First-principles data

## parallel bilayer of ZnCl$_2$ in the CdI$_2$ structure on PtS$_2$, stacking AbC–AbC, bottom-up stacking notation, uppercase anions, strained into a commensurate 1×1 cell
r²SCAN+rVV10 results
remark: not checked against measurements; rough, as the fitted sliding curve is poor
rigid-layer shear (C) mode frequency: 17.3 cm^-1

## a bilayer of ZrSSe (S-Zr-Se from the bottom) on ZrSSe (Se-Zr-S from the bottom) in AcB CbA stacking, sites lettered from the bottom, anions in capitals
rev-vdW-DF2 results
remark: not checked against measurements
rigid-layer shear (C) mode frequency: 10.3 cm^-1
rigid-layer breathing mode frequency: 33.6 cm^-1